crystal  symmetry  case  functional  remark  result
H$_2$O$_2$* → 2 OH* on Cp-precovered Ir(111) (1.9 Cp/nm²)  -  A = 1.61 nm²  RPBE//rev-vdW-DF2  not checked against measurements; the layer has a lower arrangement that the search missed  reaction energy at infinite separation of the adsorbed species -2.39 eV
adsorbate-free Mo(110)  -  band of the C-H stretch of CH3 bonded to C (the lower in wavenumber of 2 such; 2 modes per cell) at the reacting site after the step SiH3(NiPr2) → SiH3* + NiPr2*, simulation cell of 1.1 nm²  PBEsol  the product may have lower forms  mean bond length ⟨r⟩ of the stretching bonds 1.116 Å
amorphous In-Ga mixed oxide with a molar In-to-Ga ratio of 1:1  -  Ga atom (bonded to 4 O; 3.35 Å from the defect) at interstitial H (charge -1; as H on metal; nearest metals Ga at 1.5 Å, Ga at 1.7 Å, Ga at 2.9 Å, In at 3.0 Å and In at 3.3 Å)  r2SCAN  such values missed their lab check; a learned potential made the glass; usually not the lowest form at this charge  ⁷¹Ga quadrupolar coupling constant C_Q -11.3 MHz; quadrupolar asymmetry 0.55
pristine α-Al$_2$O$_3$(0001)  -  band of the Hf-Cl stretch of Cl bonded to Hf (mixed with the motion of the slab's own bonds; 2 modes per cell) at the reacting site after the step HfCl4 → HfCl3* + Cl*, simulation cell of 1.4 nm²  PBEsol  such values missed their lab check in r2SCAN+rVV10; other bonds also changed, which the equation doesn't show; the product may have lower forms; less sure, as it couples to atoms that were held  intensity-weighted band centre (harmonic) 381 cm-1
α-quartz silicon dioxide  P3$_2$21, #154  defect pair of an As substitutional on Si and a Ga substitutional on Si, charge +1, spin 1/2, about C1 symmetry, nucleus: As with 4 O at 1.65 to 1.68 Å, part of the defect, 4.39 Å from the atom with the most spin  r2SCAN on HSE06 geometries  HSE06, which gave the structure, may spread the hole too far; the isotropic part lacks core polarization; in a test radical the isotropic part was over 25% off the all-electron value  isotropic hyperfine coupling to arsenic-75 -3.39 MHz; ⁷⁵As anisotropic hyperfine constant b (A∥ = a + 2b) 0.10 MHz
otherwise clean GaP(001)-2×4 with mixed dimers  -  reaction PH3(g) + Cl* → PH2* + HCl(g) (exchange with a surface group; the molecule's H atom bonds to the surface group's Cl atom, and the rest of the molecule stays on the surface) at a surface Ga atom, a neighbouring P bears H, 2.36 nm² cell  r2SCAN+rVV10  not checked against measurements; a lower path may exist; the barrier may be largely the molecule's release from another site  E$_a$ (from the adsorbed state) 1.27 eV; TS energy relative to isolated reactants 0.52 eV; reverse barrier height measured from the adsorbed product state 0.11 eV; effective activation barrier E$_{eff}$ (maximum height of any state above any preceding state, desorption included) 1.41 eV
*Mo(NH$_3$)P(PF$_3$)$_2$ → *MoP(PF$_3$)$_2$ + *NH$_3$ on β-Mo$_2$N(001) (Mo/N-terminated)  -  -  rev-vdW-DF2  -  d$_{TS}$(Mo-N), breaking bond 2.70 Å; magnitude of the imaginary vibrational wavenumber at the saddle point, slab kept rigid 164 cm-1; q$_{Bader}$(ads) at the TS -0.97 e; ZPVE correction to the forward barrier height -0.06 eV
the gas-phase ligand exchange IrCl3 + AlH(CH3)2 → IrHCl2 + Al(CH3)2Cl  -  -  ωB97M-V//ωB97X-D3(BJ)  not checked against measurements; strong spin-orbit coupling is left out  H(products) − H(reactants) at 298 K -202.2 kJ mol⁻¹; Gibbs free energy of the products relative to the reactants at 100 °C and 1 bar -201.9 kJ mol⁻¹; Gibbs free energy of the products relative to the reactants at 200 °C and 1 bar -202.0 kJ mol⁻¹; Gibbs free energy of the products relative to the reactants at 300 °C and 1 bar -202.1 kJ mol⁻¹; Gibbs free energy of the products relative to the reactants at 400 °C and 1 bar -202.2 kJ mol⁻¹
decomposition of chemisorbed or physisorbed RuCl(CO)$_3$ to surface-bound Ru(CO)$_3$ and Cl on Al/Ru-terminated RuAl(110)  -  -  harmonic transition-state theory on optB88-vdW//rev-vdW-DF2  the same calculation in rev-vdW-DF2 missed its lab check on barriers  log10 of the forward rate constant in s⁻¹ at 200 °C 11.0; log10 of the forward rate constant in s⁻¹ at 300 °C 11.5; log10 of the forward rate constant in s⁻¹ at 400 °C 11.9; log10(k$_{rev}$/s⁻¹) at 300 °C, per site at unit coverages 12.2
RuSi (ruthenium monosilicide)  Pm$\bar{3}$m, #221  free-standing (111) nanofilm (thickness 1.77 nm), conduction along [1$\bar{2}$1] at 300 K, 21 layers of atoms, each face ending in silicon  PBEsol + non-self-consistent spin-orbit coupling on rescaled r2SCAN geometries  not checked against measurements  ballistic electrical conductance per unit transverse length 10.3 G₀/nm; ballistic conductance per unit area 0.452 ×10¹⁵ S/m²; ballistic conductance per unit area relative to bulk 1.04; (σ/τ)/(σ/τ)_bulk at equal constant τ 0.774
amorphous Ga-Zn mixed oxide with a molar Ga-to-Zn ratio of 1:1  -  O atom (neighbours Ga at 1.90 Å (which has 4 O), Zn at 1.99 Å (3 O), Zn at 2.02 Å (4 O), Zn at 2.12 Å (4 O); 3.71 Å from the defect) at an O vacancy holding one H (charge 0; as H on metal; the missing O was bonded to 2 Ga and 1 Zn; nearest metals Ga at 1.7 Å, Ga at 1.9 Å, Zn at 2.3 Å, Zn at 3.0 Å and Zn at 3.3 Å)  LAK on r2SCAN geometries  a learned potential made the glass; it may ionize in a larger cell; this form is never the stable one in HSE06  s-projected atomic spin population (PAW sphere) 0.004 electrons; α minus β p-electron population in the atom's PAW sphere 0.024 electrons
pristine wurtzite ZnO(10$\bar{1}$0)  -  O atom (in ClMoO2; bonded to Mo) of reacted MoO2Cl2 (split into ClMoO2 (on O and Zn) and Cl (on Zn)), at a coverage of 0.75/nm²  PBEsol ΔSCF on r2SCAN+rVV10 geometries  its lab check passed, but had no case like this; other products may be lower  E$_B$(O 1s) (adsorbate-free surface E$_{vac}$ = 0, calibrated to one experimental line) 535.88 eV; XPS chemical shift of O 1s from the substrate component 0.27 eV
gaseous SnF(OH)3  -  name: fluorotrihydroxotin  G0W0@ωB97X-D3(BJ)//ωB97X-D3(BJ)  not checked against measurements  vertical ionization energy from occupied level 2 (counted from the HOMO, degenerate levels as one) 12.8 eV; vertical ionization energy from occupied level 3 (counted from the HOMO, degenerate levels as one) 13.3 eV; vertical ionization energy from occupied level 4 (counted from the HOMO, degenerate levels as one) 14.0 eV; vertical ionization energy from occupied level 5 (counted from the HOMO, degenerate levels as one) 14.9 eV; vertical ionization energy from occupied level 6 (counted from the HOMO, degenerate levels as one) 16.2 eV; vertical ionization energy from occupied level 7 (counted from the HOMO, degenerate levels as one) 17.3 eV
the reaction Al(CH3CH(CH2)CH3)2(dmap)* → Al(CH3CH(CH2)CH3)2* + dmap* on Al/Cu-terminated η2-CuAl(001) (axes b < c < a)  -  dmap: 1-dimethylamino-2-propoxide  rev-vdW-DF2  the barrier may be far too high, as the path may not begin at the reactant's lowest pose  d$_{TS}$(Al-O), breaking bond 3.81 Å; magnitude of the imaginary vibrational wavenumber at the saddle point, slab kept rigid 36 cm-1; q$_{Bader}$(ads) at the TS -0.53 e; ZPVE correction to the forward barrier height -0.11 eV
o-phase Hf$_{0.5}$Zr$_{0.5}$O$_2$(100) on an amorphous SiO$_2$ layer  -  Hf atom (bonded to 6 O at 2.01 to 2.72 Å and 1 F at 2.11 Å; bonded to the added F; 0.8 Å into the orthorhombic Hf0.5Zr0.5O2 from the interface) at an O vacancy with added F (charge -1; 0.7 Å into the orthorhombic Hf0.5Zr0.5O2 from the interface) in a stack  PBEsol ΔSCF on HSE06 geometries  atoms' shifts narrowly missed their lab check; one small model of the interface; the alloy is an ordered stand-in; the frozen core made Hf's shifts 21% too large in test molecules  hafnium 4f binding-energy shift relative to the mean line inside defect-free orthorhombic Hf$_{0.5}$Zr$_{0.5}$O$_2$ -0.10 eV; initial-state part of the Hf 4f shift relative to the mean line inside the orthorhombic Hf$_{0.5}$Zr$_{0.5}$O$_2$ without the defect 0.35 eV; Hf 4f ΔBE, final-state part (ref. mean line inside defect-free o-Hf$_{0.5}$Zr$_{0.5}$O$_2$) -0.45 eV
clean (001) surface of monoclinic ZrO$_2$  -  ordered monolayer of the amine C6H7N (R-NH2 → RNH2*, R = phenyl), 2.48 × 10¹⁴ molecules/cm², 2 per cell  rev-vdW-DF2  includes a rearrangement of the surface  ⟨N$_{bonds}$⟩ (molecule–surface) 1.5 per molecule; mean molecule–substrate nitrogen–zirconium bond distance 2.39 Å; C–Zr adsorption bond length (C of the molecule, Zr of the surface) 2.97 Å
aqueous cleavage of the Si-O bond of Si(CH3)2-O in the ring Si(CH3)2O(SiH2O) (a cluster model of a low-k organosilicate) by acid hydrolysis with H3O⁺  -  3 additional explicit water molecules, 1 M etchant, associative mechanism  ωB97M-V/SMD//B3LYP-D4  this method missed its lab check; the change with temperature is unreliable; probably too high, as the hydronium must stay beside the bond  Gibbs free energy barrier at 80 °C (largest rise from the reactants or any preceding minimum) 58.4 kJ mol⁻¹; log10 of the pseudo-first-order Eyring rate constant per bond in s⁻¹ at 80 °C and 1 mol/L etchant 4.2; Gibbs free energy barrier at 160 °C (largest rise from the reactants or any preceding minimum) 73.6 kJ mol⁻¹; log10 of the pseudo-first-order Eyring rate constant per bond in s⁻¹ at 160 °C and 1 mol/L etchant 4.1
Cu2Al3  P-3m1  free-standing 0.61 nm thick (11-20) film, 3 atomic layers, 300 K, current along [0001]  RPBE on rescaled r2SCAN geometries  not checked against measurements  ballistic electrical conductance per unit transverse length 4.24 G₀/nm; ballistic conductance per unit area 0.524 ×10¹⁵ S/m²; ballistic conductance per unit area relative to bulk 0.855; (σ/τ)/(σ/τ)_bulk at equal constant τ 0.728
amorphous In-Zn oxide (In:Zn = 2:1)  -  O atom (bonded to 2 In and 1 Zn; 3.10 Å from the defect) at interstitial H (charge -1; as a hydroxyl; nearest metals Zn at 2.4 Å, In at 2.8 Å, In at 2.9 Å, In at 3.0 Å and In at 3.1 Å)  LAK on r2SCAN geometries  such values missed their lab check; a learned potential made the glass; metals trap two of the electrons, and in HSE06 such forms are almost never as stable as charge +1  ¹⁷O C_Q 3.14 MHz
additional nickel atom in the amorphous Zr$_2$Al$_2$O$_7$ matrix  -  Fermi level at the middle of the band gap  r2SCAN  not checked against measurements; a learned potential made the glass  preferred charge state 2 e
diamond cubic elemental silicon  -  defect pair of substitutional Au and Mn in an interstitial position, charge -1, spin 5/2, about C3v symmetry, nucleus: Si with 4 Si at 2.32 to 2.44 Å and 1 Mn at 2.50 Å, 2.5 Å from the atom with the most spin, mean of 3 alike  r2SCAN on HSE06 geometries  sensitive to the k-mesh  Voronoi spin population of the atom 0.077 electrons
Al2SbAs  P-4m2  F on As's site, an ordered alloy, with the pure elements as reservoirs  HSE06  not checked against measurements  midgap formation energy -1.31 eV; equilibrium charge state for a mid-gap Fermi level 0.00 e; formation energy at the VBM for charge state +2 -2.13 eV; formation energy at the VBM for charge state 0 -1.31 eV
WOF$_4$* → WOF$_3$* + F* over Si-terminated tetragonal WSi$_2$(112) in the presence of 4.8 CH$_3$ per nm²  -  A = 1.24 nm²  rev-vdW-DF2  this method missed its lab check on clean surfaces' barriers; the layer rearranges into a higher form than its reference, and a lower one may exist; it binds differently on the clean surface; the clean surface's value is doubtful  change in apparent activation energy relative to the clean surface, both measured from the gas phase 1.43 eV
atomic Zn on a single HfS$_2$ sheet (1T polytype, isolated adatom)  -  -  transition-state theory on PBEsol  the same calculation in r2SCAN+rVV10 missed its lab check on barriers; the prefactor is assumed, and may be tenfold off; only a scale, as the barrier is under 3 kT  adatom hop rate per path along the easy diffusion direction at 250 °C 7e+11 s⁻¹; adatom hop rate per path along the easy diffusion direction at 400 °C 1.7e+12 s⁻¹